Calculations on Zn2Pt2W3MoS16 [#35] with r²SCAN+rVV10 yield a magnetic moment of 0.00 μB/atom.
With HSE, we obtain for Na3CdSbO5 [P-1] a theoretical band gap of 3.49 eV.
With HSE, we obtain for GdIn13Se21 [#1] a theoretical band gap of 1.39 eV.
With r²SCAN+DMFT at 600 K, paramagnetic, we obtain for Ba4MnO6 [#139] (double counting: following, kelvin: 600) a paramagnet's gap by DMFT of 1.5 eV, a paramagnet's largest lasting local moment along one axis by DMFT of 2.92 μB and a largest instantaneous local moment along one axis by DMFT of 3.12 μB.
With r²SCAN+U, we obtain for SrCa2N2 [#73] a bulk modulus of 65 GPa.
With HSE, we obtain for Al4N5H3 [P3] a theoretical band gap of 4.86 eV.
With r²SCAN, we obtain for GeO(SO4) [#15] a theoretical band gap of 4.24 eV.
With r²SCAN, we obtain for PdAl2 [#225] a density of 5.19 g/cm³, a cohesive energy of 4.40 eV/atom and a states at Fermi level of 0.367 per eV per atom.
With r²SCAN, we obtain for TaW7C8 [#187] a formation energy of -0.19 eV/atom.
With r²SCAN, we obtain for Pd3Hg [#139] a shear modulus of 40 GPa and a Young's modulus of 112 GPa.
Calculations on LiMgTiTaO6 [R3] with r²SCAN yield a bulk modulus of 152 GPa.
With r²SCAN, we obtain for NdCu3Ru4O12 [Im-3] a bulk modulus of 238 GPa.
Calculations on K3Cu3Sb2 [#166] with r²SCAN yield a density of 4.07 g/cm³, an energy above competing phases of 67 meV/atom and a cohesive energy of 2.71 eV/atom.
Calculations on the (011) κ-Al2O3 surface with r²SCAN (remark: may be polar) yield a surface energy of 1.56 J/m2. In experiments on Al2O3 (phase not stated), the mean surface energy is 0.905 J/m² (face).
With r²SCAN, we obtain for W2Sb [I4/mmm] a magnetic moment of 0.00 μB/atom.
Calculations on TlO(OH) [#31] with HSE yield a theoretical least direct gap of 1.20 eV.
Calculations on Ta12Nb12Sn7C12 [P-6m2] with r²SCAN yield a volume of 15.1 Å³/atom.
Calculations on the (100) Ca3ZnO surface [#221] with GGA-PBEsol yield a surface energy of 0.63 J/m2.
With r²SCAN, we obtain for Pd4AuIn [#12] a formation energy of -0.35 eV/atom.
Calculations on Cs2La4Y2Ge5Se7 [#1] with GGA-PBEsol yield a shear modulus of 17 GPa and a Young's modulus of 45 GPa.
With HSE, we obtain for PbSiTeO6 [#149] a theoretical least direct gap of 4.05 eV and a theoretical band gap with spin-orbit coupling of 3.70 eV.
Calculations on the (11-23) hR24-WB3 surface [#166] with r²SCAN yield a work function of 4.87 eV.
With r²SCAN, we obtain for the (10-16) HfTa2AlB4 surface [#194] a work function of 4.35 eV.
Calculations on Rh14Pt11Sn3 [#12] with r²SCAN yield a volume of 15.0 Å³/atom.